Computed values

Q: What does DFT-HSE06 give for Cd2Hg2Te3S [#1] (uniaxial strain ∥ [001]: -3%, transverse dimensions constant)?
A: The calculated smallest direct gap is 0.758 eV, the energy relative to the unstrained cell is 5.397 meV/atom and the uniaxial stress, positive in tension is -1.703 GPa.

Q: What does DFT-r2SCAN give for CdZn4Se4Te [R3m]?
A: The calculated smallest direct gap is 0.228 eV.

Task: estimate the DFT-HSE06 result for Zn2WO4 [#15].
Answer: calculated smallest direct gap 2.037 eV

Q: What does DFT-HSE06 give for Sc2SnGeSb2Te8 [#6]?
A: The calculated smallest direct gap is 0.772 eV.